Crystal & Space group & Case & Functional & V/N [Å3/atom] \\
\hline
ZrNbCAs & P-3m1 & P-3m1 order with 15% unlike pairs & GGA-PBEsol & 14.9 \\